Calculated properties

formula & theory & remark & result \\
\hline
glassy Al–La–Mg–O–N (23.5 at.% Al, 9.8 at.% La, 9.4 at.% Mg, 53.3 at.% O and 4 at.% N) & r2SCAN with HSE06's shift & a learned potential made the glass & refractive index n at λ = 633 nm 1.816 \\
amorphous Fe42Co37B21 & r²SCAN & a learned potential made the glass & density (d) 7.776 g/cc; average coordination number Z 12.2; bond length (mean) 2.438 Å; energy of formation ΔE_f -0.00225 eV/atom \\